First-principles data

At the HISS level, a neutral Te interstitial in TiSn3S6Te2 (space group P3m1) (36-atom cell) (remark: doubtful: the cells may differ in a second way, such as a distortion that only some of them made, so their differences needn't come from the stated change) shows a D(E) averaged from about 0.4 eV below to about 0.4 eV above E<sub>F</sub> of 0.256 states/eV per atom.
According to N12, PbFe<sub>3</sub>Ba<sub>4</sub>O<sub>12</sub> (space group Im-3m, no. 229) has a D(E) averaged from about 0.4 eV below to about 0.4 eV above E<sub>F</sub> of 0.345 states/eV per atom and a maximum site-projected spin moment of 2.896 μ_B.
At the DFT (r2SCAN) level, In on the Sn site in SnIrLa (space group P31m, no. 157) (1/9 substitution) shows a D(E) averaged from about 0.4 eV below to about 0.4 eV above E<sub>F</sub> of 0.566 states/eV per atom.
According to DFT (PBEsol), Ag<sub>2</sub>Au<sub>4</sub>La (space group I4/mmm, no. 139) has a D(E) averaged from about 0.4 eV below to about 0.4 eV above E<sub>F</sub> of 0.485 states/eV per atom, a VRH shear modulus G of 28.35 GPa, a Young's modulus (Voigt–Reuss–Hill average) of 78.79 GPa, an elastic modulus C<sub>11</sub> of 153.1 GPa, an elastic modulus C<sub>12</sub> of 110.1 GPa and an elastic modulus C<sub>13</sub> of 87.33 GPa.
At the DFT (r2SCAN) level, Si on the Ga site in GaIn<sub>2</sub>Te<sub>3</sub> (space group P-3m1, no. 164) (1/4 substitution) shows a D(E) averaged from about 0.4 eV below to about 0.4 eV above E<sub>F</sub> of 0.420 states/eV per atom.
According to hybrid DFT (HSE06), Rh<sub>2</sub>MnSc (space group Fm-3m, no. 225) has a D(E) averaged from about 0.4 eV below to about 0.4 eV above E<sub>F</sub> of 0.320 states/eV per atom, a spin polarisation of the electronic states near the Fermi level of -8.90 % and a maximum site-projected spin moment of 4.312 μ_B.
At the DFT (LDA) level, Rh<sub>3</sub>Np (space group R-3m, no. 166) shows a D(E) averaged from about 0.4 eV below to about 0.4 eV above E<sub>F</sub> of 2.080 states/eV per atom, a spin polarisation of the electronic states near the Fermi level of 62.09 % and a maximum site-projected spin moment of 1.958 μ_B.
At the BEEF-vdW level, Zr<sub>10</sub>Si<sub>7</sub> (space group P-31m, no. 162) shows a D(E) averaged from about 0.4 eV below to about 0.4 eV above E<sub>F</sub> of 0.614 states/eV per atom.
According to DFT (LDA), S on the Cl site (3-fold site) in W<sub>2</sub>K<sub>4</sub>OCl<sub>10</sub> (space group Fmmm, no. 69) (1/20 substitution) has a D(E) averaged from about 0.4 eV below to about 0.4 eV above E<sub>F</sub> of 0.546 states/eV per atom.
According to DFT (PBEsol), AlPt<sub>5</sub>Si (space group P4/mmm, no. 123) has a D(E) averaged from about 0.4 eV below to about 0.4 eV above E<sub>F</sub> of 0.446 states/eV per atom.
At the AM05 level, Ga3Al5N7As (space group Cm) shows a D(E) averaged from about 0.4 eV below to about 0.4 eV above E<sub>F</sub> of 0.032 states/eV per atom.
At the r2SCAN+SOC level, Cl substituting for S in TiSn3S4Te4 (space group C2/m) (1 in 12) shows a D(E) averaged from about 0.4 eV below to about 0.4 eV above E<sub>F</sub> of 0.358 states/eV per atom.
At the vdW-DF-cx level, Ru<sub>2</sub>CaBa<sub>3</sub>O<sub>8</sub>Cl (space group P1, no. 1) (two solute atoms far from each other) shows a D(E) averaged from about 0.4 eV below to about 0.4 eV above E<sub>F</sub> of 0.583 states/eV per atom.
According to DFT (r2SCAN), Li on the Cu site in Cu<sub>6</sub>TaTi<sub>2</sub> (space group P6/mmm, no. 191) (x_Li = 5.56%) has a D(E) averaged from about 0.4 eV below to about 0.4 eV above E<sub>F</sub> of 0.547 states/eV per atom.
At the optPBE-vdW level, RhCu5 (space group Pm) shows a D(E) averaged from about 0.4 eV below to about 0.4 eV above E<sub>F</sub> of 0.565 states/eV per atom.
According to DFT (PBEsol), Sn on the Fe site (next to 8 Fe) in Fe<sub>3</sub>Si (space group Fm-3m, no. 225) (1/24 substitution) has a D(E) averaged from about 0.4 eV below to about 0.4 eV above E<sub>F</sub> of 0.905 states/eV per atom, a spin polarisation of the electronic states near the Fermi level of 29.58 %, a cell spin magnetic moment of 30.32 μ_B and a maximum site-projected spin moment of 2.546 μ_B.